Computed values

formula & symmetry & system & theory & remark & result \\
\hline
Ni₂P₂Sm & Fmmm & +3% biaxial (001) strain at constant perpendicular cell length & hybrid DFT (HSE06) & - & density of states within about 0.4 eV of the Fermi level 0.414 states/eV per atom; largest spin moment on one atom 5.223 μB \\
C₂La₄SiSnY₂ & I4/mmm & - & WC & - & density of states within about 0.4 eV of the Fermi level 0.549 states/eV per atom \\
Mn3Ge4S3Se4 & R3m & - & DFT (PBEsol) & not the ground state & density of states within about 0.4 eV of the Fermi level 0.288 states/eV per atom; spin polarisation near the Fermi level 0.76 %; largest spin moment on one atom 4.225 μB \\
La₄NiPt₃Si₄ & C2 & under an applied pressure of 1.5 GPa & hybrid DFT (HSE06) & - & density of states within about 0.4 eV of the Fermi level 0.506 states/eV per atom \\
CN₅Ti₆ & P-31m & - & DFT (PBEsol) & - & density of states within about 0.4 eV of the Fermi level 0.346 states/eV per atom; shear modulus (Hill average) 159.8 GPa; Young's modulus (Hill average) 404.6 GPa; elastic constant C11 567.4 GPa; elastic constant C12 165.1 GPa; elastic constant C13 119.3 GPa \\
CoFeSi₂Sr & F222 & - & rMS-RPBEl & - & density of states within about 0.4 eV of the Fermi level 0.592 states/eV per atom \\
Sn7Ge & I-42m & - & HISS & - & density of states within about 0.4 eV of the Fermi level 0.389 states/eV per atom; highest zone-centre vibration of the computed cell 150.3 cm⁻¹; energy of mixing from Sn and Ge in the I41/amd structure 14.64 meV/atom \\
AgAu₃Pd₄Sc₄ & Imm2 & - & DFT (r2SCAN) & - & density of states within about 0.4 eV of the Fermi level 0.499 states/eV per atom; highest zone-centre vibration of the computed cell 240.1 cm⁻¹; energy of mixing from ScPdAg and ScPdAu in the I4mm structure -4.789 meV/atom \\
N₃Nb₂Ta & P31m & - & rev-vdW-DF2 & - & density of states within about 0.4 eV of the Fermi level 0.333 states/eV per atom \\
C₄Ge₇Sn & P3m1 & - & AM05 & - & density of states within about 0.4 eV of the Fermi level 0.144 states/eV per atom \\
NbVAu2Al2 & C2/m & - & DFT (r2SCAN) & - & density of states within about 0.4 eV of the Fermi level 0.580 states/eV per atom; spin polarisation near the Fermi level 5.18 %; highest zone-centre vibration of the computed cell 326.0 cm⁻¹; largest spin moment on one atom 2.272 μB; energy of mixing from NbAuAl and VAuAl in the P63/mmc structure -9.149 meV/atom \\
Ca3Sr3As4P2 & P-62m & on the lattice of Ba3Sr3As4P2 & DFT (PBEsol) & - & density of states within about 0.4 eV of the Fermi level 0.147 states/eV per atom \\
KF2 & I4/mmm & - & DFT (PBEsol) & doubtful: the average over energy may be far from the value at the Fermi level itself, and can even change the other way & density of states within about 0.4 eV of the Fermi level 0.899 states/eV per atom \\
MnNiRhSc & Pmmm & - & HSE12s & - & density of states within about 0.4 eV of the Fermi level 0.172 states/eV per atom; spin polarisation near the Fermi level 37.50 %; highest zone-centre vibration of the computed cell 294.4 cm⁻¹; largest spin moment on one atom 4.353 μB \\
In₃MgSr₂ & Cm & - & hybrid DFT (HSE06) & - & density of states within about 0.4 eV of the Fermi level 0.352 states/eV per atom \\
IrPt₃Rh₄ & R-3m & - & r2SCAN+SOC & - & density of states within about 0.4 eV of the Fermi level 1.386 states/eV per atom; energy of mixing from IrRh and PtRh in the R-3m structure 22.27 meV/atom \\
Co₂Fe₆NiPd₃ & C2/m & - & DFT (PBEsol) & - & density of states within about 0.4 eV of the Fermi level 0.919 states/eV per atom; spin polarisation near the Fermi level -47.51 %; shear modulus (Hill average) 83.06 GPa; Young's modulus (Hill average) 219.9 GPa; highest zone-centre vibration of the computed cell 310.3 cm⁻¹; largest spin moment on one atom 2.734 μB \\
CoNZn₃ & P4/mmm & - & DFT (r2SCAN) & - & density of states within about 0.4 eV of the Fermi level 0.333 states/eV per atom; spin polarisation near the Fermi level -22.00 %; highest zone-centre vibration of the computed cell 730.9 cm⁻¹; largest spin moment on one atom 0.884 μB \\
WInO4 & P21/c & -2.4% uniaxial strain along [100] & DFT (r2SCAN) & - & density of states within about 0.4 eV of the Fermi level 0.399 states/eV per atom; energy relative to the unstrained cell 3.193 meV/atom; uniaxial stress, positive in tension -3.454 GPa \\
Ag₄BaCa₃Sn₄ & C2 & - & DFT (PBEsol) & - & density of states within about 0.4 eV of the Fermi level 0.341 states/eV per atom; shear modulus (Hill average) 27.63 GPa; Young's modulus (Hill average) 70.56 GPa; highest zone-centre vibration of the computed cell 173.7 cm⁻¹; energy of mixing from BaAgSn and CaAgSn in the Imm2 structure 17.96 meV/atom; Poisson's ratio (Hill average) 0.277 \\
Fe₃V₅ & Cmmm & - & DFT (r2SCAN) & doubtful: the cells may be in different spin or electronic states, so their differences needn't come from the stated change & density of states within about 0.4 eV of the Fermi level 0.715 states/eV per atom; highest zone-centre vibration of the computed cell 302.6 cm⁻¹ \\
AuV & P2/m & - & DFT (LDA) & doubtful: the cells may differ in a second way, such as a distortion that only some of them made, so their differences needn't come from the stated change & density of states within about 0.4 eV of the Fermi level 1.130 states/eV per atom \\
Au₅Ge & P-1 & - & DFT (r2SCAN) & - & density of states within about 0.4 eV of the Fermi level 0.316 states/eV per atom \\
Co₃GeY₂ & R-3m & - & HSE12 & - & density of states within about 0.4 eV of the Fermi level 0.446 states/eV per atom; highest zone-centre vibration of the computed cell 307.5 cm⁻¹ \\
C11b Ni₂Ta & - & - & DFT (LDA) & - & density of states within about 0.4 eV of the Fermi level 0.494 states/eV per atom \\
Al₂CoTi & Cmmm & - & DFT (PBEsol) & doubtful: it relaxed to a cell whose proportions differ from the given one's by over 8% & density of states within about 0.4 eV of the Fermi level 0.753 states/eV per atom \\
Au₃CuMn₂ & P4/mmm & - & DFT (r2SCAN) & - & density of states within about 0.4 eV of the Fermi level 0.400 states/eV per atom; highest zone-centre vibration of the computed cell 198.6 cm⁻¹; largest spin moment on one atom 4.295 μB \\
Ca₃GaO & Pm-3m & - & DFT (PBEsol) & - & density of states within about 0.4 eV of the Fermi level 0.574 states/eV per atom; highest zone-centre vibration of the computed cell 348.3 cm⁻¹ \\
NSSc₂ & R-3m & - & GAM & - & density of states within about 0.4 eV of the Fermi level 0.345 states/eV per atom \\
BaGaSi & P-6m2 & - & hybrid DFT (HSE06) & - & density of states within about 0.4 eV of the Fermi level 0.371 states/eV per atom; energy of mixing from BaSi2 and BaGa2 in the P-3m1 structure -46.25 meV/atom \\
AuZnAl4 & I41/amd & on the lattice of NiZnAl4 & DFT (PBEsol) & - & density of states within about 0.4 eV of the Fermi level 0.213 states/eV per atom \\
AuNa₃ & I4/mmm & - & DFT (PBEsol) & - & density of states within about 0.4 eV of the Fermi level 0.288 states/eV per atom; highest zone-centre vibration of the computed cell 196.5 cm⁻¹ \\